TiIrO4(100) surface (Cmmm), film thickness 6.4 Å by GGA-PBEsol => workfunction 5.69 eV
Ba2N (R-3m), (11-20) surface, 9.8 Å film by r²SCAN => workfunction 2.14 eV
PdNiGe2(100) surface (Pmn2_1), film thickness 7.1 Å by DFT-LDA => workfunction 4.79 eV
BaSrMg2, (010) slab, about 8 Å thick, orientation given in the ordered crystal's axes, with rubidium in place of the outermost barium by GGA-PBE => workfunction 2.44 eV